DFT results

We ran DFT (PBE) on Zr$_4$Co$_7$Ge$_6$ (Im$\bar{3}$m) (-3% uniaxial strain along [001]) and found that its theoretical density is 8.333 g/cc, its mean nearest-neighbor separation is 2.493 Å, its smallest first-neighbour distance of germanium is 2.393 Å, its first-shell Ge bond distance (max.) is 2.878 Å and its average lateral strain is 0.893 %.
We ran DFT-LDA on BaSrNb$_2$O$_6$ (Fm$\bar{3}$m) (+1.5% biaxial strain in the (001) plane) and found that its theoretical density is 6.363 g/cc, its mean nearest-neighbor separation is 2.181 Å, its smallest first-neighbour distance of niobium is 1.991 Å, its first-shell Nb bond distance (max.) is 2.037 Å and its strain perpendicular to the (001) plane is -0.782 %.